With r²SCAN, we obtain for Ni2ZnP2 [C2/m, no. 12] an elastic stiffness C46 of -7.6 GPa.
Calculations on copper(II) hexafluoroarsenate [P-1, no. 2] with r²SCAN+rVV10 yield an elastic stiffness C45 of -2.3 GPa, an elastic stiffness C46 of 1.3 GPa and an elastic stiffness C56 of -2.9 GPa.
With r²SCAN, we obtain for CoMnN2 [I-42d, no. 122] an elastic stiffness C11 of 217 GPa, an elastic stiffness C12 of 157 GPa, an elastic stiffness C13 of 142 GPa, an elastic stiffness C33 of 216 GPa, an elastic stiffness C44 of 84.3 GPa and an elastic stiffness C66 of 82.8 GPa.
With r²SCAN, we obtain for Ca2Rh2CuSi3 [Amm2] an elastic stiffness C11 of 220 GPa, an elastic stiffness C12 of 70.9 GPa, an elastic stiffness C13 of 69.7 GPa, an elastic stiffness C22 of 180 GPa, an elastic stiffness C23 of 70.0 GPa and an elastic stiffness C33 of 199 GPa.